Q: What does r2SCAN+rVV10 with HSE06 band edges give for As on Ge's site in cristobalite-like GeSe2 [I-42d]?
A: The unpaired electron count at charge +1 is 0.00, the unpaired electron count at charge 0 is 1 and the unpaired electron count at charge -1 is 0.00.